Computed values

According to r2SCAN meta-GGA, CaLu2O4 (#227) has a lattice thermal conductivity in its best direction at 600 K by the Boltzmann equation in r2SCAN of 6.81 W/(m K).
At the r2SCAN meta-GGA level, ordered Sr0.25Ca0.75O (#65) (temperature: 600) shows a lattice thermal conductivity in its best direction at 600 K by the Boltzmann equation in r2SCAN of 4.80 W/(m K), a mean lattice thermal conductivity with one isotope of each element at 600 K by the Boltzmann equation in r2SCAN of 4.38 W/(m K), a share of the heat-carrying phonons' scattering that is by four-phonon collisions at 600 K by the Boltzmann equation in r2SCAN of 15.2 %, a free path beyond which half of the heat is carried at 600 K by the Boltzmann equation in r2SCAN of 18.1 nm, a lattice thermal conductivity along a at 600 K by the Boltzmann equation in r2SCAN of 3.93 W/(m K) and a lattice thermal conductivity along b at 600 K by the Boltzmann equation in r2SCAN of 4.39 W/(m K).